tetragonal Li₂Fe₂PAs [P4mm], spins ferromagnetic
functional: GGA-PBE
ΔH_f: -0.56 eV atom⁻¹

tetragonal Sr₂CuWO₆ [I4/m]
functional: GGA-PBE
magnetic moment per atom: 0.10 μB/atom